Q: What does r2SCAN+rVV10 give for orthorhombic K₂Pa₂S₅ in Cmce, #64?
A: The number of 3p electrons per potassium atom in filled states is 6.0, the mean energy of the filled potassium 3p states measured from the valence band edge is -14.87 eV, the number of 6d electrons per protactinium atom in filled states is 2.5, the number of 5f electrons per protactinium atom in filled states is 1.7, the mean energy of the filled protactinium 5f states measured from the valence band edge is -1.89 eV and the number of 3p electrons per sulfur atom in filled states is 4.6.

Q: What does r2SCAN+U+rVV10 give for BiCu2Cl6 in C2?
A: The number of 6s electrons per bismuth atom in filled states is 2.0, the mean energy of the filled bismuth 6s states measured from the valence band edge is -9.56 eV, the number of 6p electrons per bismuth atom in filled states is 1.8, the number of 3d electrons per copper atom in filled states is 9.6, the mean energy of the filled copper 3d states measured from the valence band edge is -2.50 eV and the number of 3p electrons per chlorine atom in filled states is 5.5.

Task: estimate the r²SCAN result for tetragonal NaMg₄V₃O₁₂ in I4̄2d, #122.
Answer: number of 3d electrons per vanadium atom in filled states 2.9, mean energy of the filled vanadium 3d states measured from the valence band edge -3.04 eV, number of 2p electrons per oxygen atom in filled states 5.0 and mean energy of the filled oxygen 2p states measured from the valence band edge -1.94 eV

Q: What does r2SCAN+rVV10 give for rhombohedral TlBiZn₂Cl₈ in R3̄, #148?
A: The number of 3d electrons per zinc atom in filled states is 10, the mean energy of the filled zinc 3d states measured from the valence band edge is -5.31 eV, the number of 3p electrons per chlorine atom in filled states is 5.6 and the mean energy of the filled chlorine 3p states measured from the valence band edge is -1.84 eV.

Q: What does r²SCAN give for Ti3CSb in Cmcm?
A: The number of 3d electrons per titanium atom in filled states is 2.9, the EF-referenced center of mass of the occupied Ti 3d partial DOS is -2.07 eV, the number of 2p electrons per carbon atom in filled states is 3.4, the EF-referenced center of mass of the occupied C 2p partial DOS is -3.56 eV, the number of 5s electrons per antimony atom in filled states is 1.5 and the EF-referenced center of mass of the occupied Sb 5s partial DOS is -10.53 eV.

Q: What does r²SCAN give for orthorhombic BaSrYSbO₆ in P222, #16?
A: The number of 5p electrons per antimony atom in filled states is 1.1, the mean energy of the filled antimony 5p states measured from the valence band edge is -4.02 eV, the number of 2p electrons per oxygen atom in filled states is 5.1 and the mean energy of the filled oxygen 2p states measured from the valence band edge is -1.69 eV.

Task: estimate the r²SCAN result for hexagonal PaOsSn in P6̄2m, #189.
Answer: number of 5s electrons per tin atom in filled states 1.2, EF-referenced center of mass of the occupied Sn 5s partial DOS -8.33 eV, number of 5p electrons per tin atom in filled states 2.5 and EF-referenced center of mass of the occupied Sn 5p partial DOS -3.57 eV

Q: What does r2SCAN+rVV10 give for C8H18MnN16O6 in P-1?
A: The number of 2p electrons per nitrogen atom in filled states is 2.9, the mean energy of the filled nitrogen 2p states measured from the valence band edge is -5.16 eV, the number of 1s electrons per hydrogen atom in filled states is 0.4 and the mean energy of the filled hydrogen 1s states measured from the valence band edge is -8.11 eV.